{"formula": "gas-phase dissociation ZnMe(tBu) → ZnMe + tBu", "xc": "ωB97M-V//ωB97X-D3(BJ)", "remark": "not checked against measurements", "BDE(0 K) [eV]": 2.55}
{"formula": "intermediate in the aqueous cleavage of the Si-O bond of Si(OH)3-OSi(OH)3 (a cluster model of SiO2) by water", "case": "1 further explicit water, in pure water, associative path; at this point: adduct", "xc": "B3LYP-D4/C-PCM", "Si-O bond distance (bond to the leaving group) [Å]": 1.661}
{"formula": "InN", "sg": "P63mc", "case": "interstitial Na at the I2 stacking fault on (0001), charge +1", "xc": "HSE06 on r2SCAN geometries", "remark": "not checked against measurements", "minimum segregation energy over sites in the planar fault, for the side of the polar fault on which the defect has the lower energy, negative if bound to the fault [eV]": 0.242, "minimum segregation energy over sites near the planar fault, for the side of the polar fault on which the defect has the lower energy, negative if bound to the fault [eV]": -0.008}
{"formula": "amorphous SiO2 surface with OH at an areal density of 4.1 nm⁻²", "case": "Si atom (in a molecule with no bond to the surface; bonded to N and 3 C) of intact adsorbed trimethyl(pyrrolidino)silane, coverage 0.69 per nm²", "xc": "PBEsol ΔSCF on r2SCAN+rVV10 geometries", "remark": "not checked against measurements; one small patch, and a learned potential made the glass; the surface is metastable, as it has a lower form; at best metastable, as a reacted form is lower", "core-level Si 2p3/2 binding-energy shift (relative to Si bonded to N and 3 C in gaseous SiMe3(NC4H8)) [eV]": 0.64}
{"formula": "SiBr4 adsorbed on hydroxylated monoclinic ZrO2(-111) with 4.5 × 10¹⁴ bridging OH per cm²", "case": "coverage 0.75 per nm², intact", "xc": "RPBE-D3//r2SCAN+rVV10", "remark": "not checked against measurements; partly dissociated, with a bond stretched by over 18%; a bond of the surface opens", "E_slab+ads − E_slab − E_ads,free [eV]": -1.65}
{"formula": "amorphous In-Ga-Zn oxide (In:Ga:Zn = 1:3:6)", "case": "Zn atom (bonded to 4 O; 3.12 Å from the defect) at an O vacancy (charge +2; the missing O was bonded to 1 Ga and 3 Zn; nearest metals Zn at 1.9 Å, Zn at 2.4 Å, Ga at 2.8 Å, Zn at 3.0 Å and Zn at 3.1 Å)", "xc": "LAK on r2SCAN geometries", "remark": "such values missed their lab check; a learned potential made the glass", "electric quadrupole interaction constant C_Q(⁶⁷Zn) [MHz]": 25.3}
{"formula": "Si-doped Pca21 ZrO2, 6.25% of cation sites, with (010)-layered dopants occupying adjacent cation planes in sequence", "case": "stress-free, Zr30Si2O64 cell, uniform polarization reversal with oxygen crossing the cation planes, through Pbcm", "xc": "GGA-PBEsol", "remark": "not checked against measurements", "polarization switching barrier [meV per formula unit]": 186.4, "ΔE(reversed − initial), same dopant site occupancy [meV per formula unit]": 0.1, "switched charge density along c divided by two (Ps) [μC/cm²]": 79.6}
{"formula": "anatase cell of 8 TiO2 units with 1 In and 1 P occupying Ti positions", "case": "lowest arrangement found, stress-free, space group Cm, the ideal anatase cell's axes a ≤ b", "xc": "LDA", "remark": "not checked against measurements; includes local shifts around the defects", "average polar displacement of Ti along a [Å]": 0.000, "mean Ti polar displacement along the b axis [Å]": 0.031, "average Ti polar off-centering along c [Å]": 0.028, "ionic dipole moment per unit volume from formal charges [μC/cm²]": 14.5}